r²SCAN+rVV10 run on BiIn2GaS6 [P2_1/m, No. 11] finished: lattice thermal conductivity along the most conductive direction at 300 K (BTE, r2SCAN) = 3.58 W/m·K
r2SCAN run on Ca4RhIn [F-43m, No. 216] finished: crystallographic density Dx = 3.58 g/cm^3, decomposition energy (negative if stable) = 38 meV atom⁻¹, cohesive energy = 3.08 eV per atom, total DOS at the Fermi energy = 0.59 per eV per atom
r2SCAN run on Dy2ZrN3 [P-3m1, No. 164] (remark: 4f moments left out) finished: total magnetic moment per atom = 0.0 μ_B/atom
r²SCAN, for the best-conducting or the mean polarisation run on Sc2O [I4_1/amd, No. 141] (remark: above a zero of ε1 at 1.80 eV that is too damped to count) finished: lowest plasmon energy for the most conductive or the average polarisation = 7.48 eV